Computed values

intermetallic Ca2CoPt3 [C2/m, monoclinic] | PET-OMat-S (machine-learned potential) | B_0: 114 GPa
intermetallic WPd2Ag [P4/mmm, tetragonal], pressure: 16 GPa | HSEsol | V/N: 14.4 Å³/atom
intermetallic Ti7Ni [Im-3m, cubic] | MEAM (force field) | v_L (polycrystal): 5.353 km/s | polycrystalline shear wave velocity: 2.083 km/s | Debye temperature from elastic wave velocities: 275.8 K
LiNbO3-type ZnGeO3, -2.4% (11-20) biaxial strain | MS-B86bl | E_onset (α = 10 μm⁻¹): 3.902 eV | optical reflectivity at a wavelength of 589 nm: 13.81 % | index of refraction at 589 nm: 2.183 | optical constant k at λ = 589 nm: 0.003 | index of refraction at 193 nm: 2.335 | optical constant k at λ = 193 nm: 0.625